DFT results

Formula  Case  Method  Remark  Thermodynamic threshold (T = 0 K) [eV]
dissociative electron attachment to gas-phase GeO(OH)2 yielding O⁻ and Ge(OH)2  -  r2SCAN-D4//ωB97X-D3(BJ)  not checked against measurements  2.11
the gas-phase dissociative ionization e⁻ + OF → O + F⁺ + 2 e⁻  -  B2GP-PLYP-D3(BJ)//ωB97X-D3(BJ)  not checked against measurements  19.40
gas-phase dissociative electron attachment e⁻ + PhOMe → Ph + OCH3⁻  parent molecule: anisole  PBE0-D3(BJ)//ωB97X-D3(BJ)  not checked against measurements  2.78
gas-phase dissociative electron attachment e⁻ + mmp → CH3OCH2C(CH3)2 + O⁻  parent molecule: 1-methoxy-2-methyl-2-propoxyl radical  B2GP-PLYP-D3(BJ)//ωB97X-D3(BJ)  not checked against measurements  2.45